Ca2MgPt2 [Immm], (100) surface, 6.4 Å film by r2SCAN -> mean nearest-neighbor separation 2.722 Å, slab thickness d between the centres of the outermost atoms 4.387 Å, minimum distance between any two atoms 2.559 Å
Zr5Co2Ga [No. 140], aluminum on the gallium site, substituted fraction x = 1/4 by PBEsol -> DOS within ~0.4 eV of EF 1.188 states/eV per atom
In5PAs2Sb2 [I-4m2], (100) surface, 6.6 Å film by LDA -> VBM depth below vacuum 4.7 eV
Pt5Se8Te2 [No. 2], chlorine on the selenium site (site 1 of 4), substituted fraction x = 1/16 by HSE06+D3(BJ) -> substitution energy E_sub 0.8 eV
Ti6C3N2 [No. 12] by PET-MAD-S 1.6 (machine-learned potential) -> volume 11 Å³ per atom
LiSr3Ru2O9 [P-3], Ba substituting for Sr (site 1 of 2), 1 in 9 by r2SCAN -> DOS within ~0.4 eV of EF 0.574 states/eV per atom
PdPtGe [I-4m2], Co substituting for Pt, 25% Co by BLYP -> DOS within ~0.4 eV of EF 0.399 states/eV per atom
InGaTe3 [No. 9], (010)-oriented surface, film thickness 12.8 Å by r2SCAN -> VBM depth below vacuum 5.5 eV
B19 WIr, (110)-oriented surface, film thickness 5.9 Å by r2SCAN+SOC -> E_surf 3.5 J m-2
Hg4SSeTe2 [No. 121], neutral missing mercury atom, 32-site supercell, all Δμ = 0 relative to the elemental phases by r2SCAN -> formation enthalpy 1.7 eV
Bi2Si3S9 [No. 176] by HSE06 -> volume 27 Å³ per atom
VMoB2 [Pmc21] by PBEsol -> ΔHf -0.7 eV atom⁻¹
Rb2AgBr3Cl [No. 38], selenium on the chlorine site, 25% Se-doped by LAK -> DOS within ~0.4 eV of EF 0.380 states/eV per atom
AgCuGa4 [No. 123], (101)-oriented surface, film thickness 3.4 Å by HSE06 -> work function 4.3 eV
Sc4HfN5 [Immm] by r2SCAN -> ΔHf -2.2 eV atom⁻¹
In2GaN3 [No. 157] by HSE12s -> theoretical width of the largest electronic gap close to EF 1.347 eV, theoretical E_LUMO − E_HOMO 1.347 eV
Ti2Ag [I4/mmm], Y substituting for Ti, 1 in 18 by PBEsol -> DOS within ~0.4 eV of EF 0.772 states/eV per atom
WCo5 [No. 189], (10-10)-oriented surface, film thickness 11.3 Å by HSE06 (remark: doubtful: the run may have ended in a false, metastable or unconverged electronic or spin state) -> work function 4.7 eV
Y2Pt6Si [No. 166] by AM05 (remark: doubtful: it includes the strain energy of another functional's geometry) -> ΔHf -1.1 eV atom⁻¹
Y6Si2PTe3 [No. 12], neutral missing tellurium atom (site 1 of 2), 36-site supercell, all Δμ = 0 relative to the elemental phases by r2SCAN -> formation enthalpy 4.2 eV
YGeS [I4/mmm] by HSE06 -> theoretical VBM–CBM gap 0.0 eV
Zr4Ag3 [No. 139] by PBEsol -> elastic constant C33 134.9 GPa, elastic constant C44 75.99 GPa, Poisson's ratio from the Hill-averaged bulk and shear moduli 0.330, aggregate compressional wave velocity VP 4.667 km/s, polycrystalline transverse sound velocity 2.352 km/s, θD^el 289.5 K
La2Pd3Zn6 [No. 157], neutral zinc self-interstitial, 33-atom simulation cell by HSE06 -> DOS within ~0.4 eV of EF 0.392 states/eV per atom
Hf3Si [No. 223], scandium on the hafnium site, substituted fraction x = 1/24 by r2SCAN -> substitution energy E_sub -0.1 eV